First-principles data

[PBE+D3(BJ)] MoHfS4 in No. 12: ρ_calc = 5.926 g/cm³, mean nearest-neighbor separation = 2.452 Å, lattice parameter a = 12.79 Å, unit-cell edge length b = 3.365 Å, lattice parameter c = 5.862 Å, angle between the a and c axes of the conventional cell = 116.6 deg
[PBE] GaBiO3 in No. 12: ρ_calc = 7.838 g/cm³, mean nearest-neighbor separation = 2.052 Å, lattice parameter a = 12.40 Å, unit-cell edge length b = 3.239 Å, lattice parameter c = 7.172 Å, angle between the a and c axes of the conventional cell = 105.9 deg